formula	symmetry	theory	electrons per atom (filled shells, Ag 4d)	band centre from the Fermi level (filled shells, Ag 4d) [eV]	electrons per atom (filled shells, Bi 6s)	band centre from the Fermi level (filled shells, Bi 6s) [eV]	electrons per atom (filled shells, Bi 6p)	band centre from the Fermi level (filled shells, Bi 6p) [eV]
AgBi	No. 194	r2SCAN+rVV10	9.8	-5.24	1.9	-11.11	3.4	-2.90